r2SCAN molecular dynamics gives the recoil ejection of AlF from the surface of reconstructed a-Al2O3 surface with OH, where F has displaced OH at 3.6 per square nanometre (collective kick of the AlF unit (shared ligands in) along the surface normal, outward, 4 Al–O and 1 F–Al bonds to the surface, Al at −2.39 Å relative to the highest atom, 1.11 nm² cell, 0 K) (remark: not checked against measurements; a learned potential made the glass) an outward translational energy of desorbed AlF (estimated, 28.56 eV recoil) of 3.48 eV and an outward translational energy of desorbed AlF (estimated, 30.56 eV recoil) of 7.18 eV.